DFT results

RPBE ΔSCF on r²SCAN+rVV10 geometries run on clean Mo(110), surface Mo atom (bonded to 10 Mo, and to C of the adsorbate; level with the adsorbate-free surface's top heavy atom; one of 2 alike) beside the adsorbed product of the step Co(C5H5)(CO)* → Co(C5H5)* + CO* (earlier: CoCp(CO)2 dissociates at its bond to CO), coverage = 0.89/nm2 (remark: its lab check passed, but had no case like this; the product may have lower forms) finished: binding energy of the Mo 3d5/2 photoemission line (zero at the Fermi level, calibrated using one measured line) = 227.71 eV, Mo 3d5/2 chemical shift referenced to the substrate's own Mo 3d5/2 line = -0.18 eV